Simulation summary

| formula | space group | method | ΔE<sub>f</sub> [eV per atom] |
|---|---|---|---|
| Mg<sub>5</sub>Y | Cmmm | GGA-PBEsol | -0.05 |
| Ga<sub>2</sub>Se<sub>2</sub>Te | I4<sub>1</sub>md | HSE06 | -0.63 |